DFT results

PBEsol+D3(BJ) predicts that B₅P₂AsBi₂ (#5) (at a pressure of 5 GPa) has a cell volume per atom of 14.1 Å3/atom.